r2SCAN gives an O atom (bonded to 1 Ga and 2 Zn; 2.72 Å from the defect) at an O vacancy (charge 0; the missing O was bonded to 1 In, 1 Ga and 2 Zn; nearest metals Ga at 1.7 Å, Zn at 1.8 Å, Zn at 2.3 Å, In at 2.4 Å and Zn at 3.2 Å) in InGaZnO₄ in the amorphous phase (remark: such values missed their lab check; a learned potential made the glass) a NQCC C_Q for ¹⁷O of -4.83 MHz and an asymmetry η_Q of the quadrupole coupling tensor of 0.84.

r2SCAN on HSE06 geometries predicts that N substituting for O next to N substituting for O (NO–NO) in α-quartz silicon(IV) oxide in P3₂21 (charge +1, spin 1/2, about C1 symmetry, nucleus: Si with 3 O at 1.59 to 1.62 Å and 1 N at 1.85 Å, 2.79 Å from the atom with the most spin) (remark: the isotropic part lacks core polarization) has a ²⁹Si a_iso of 19.2 MHz and an anisotropic ²⁹Si hyperfine constant b (A∥ = a + 2b) of 0.55 MHz.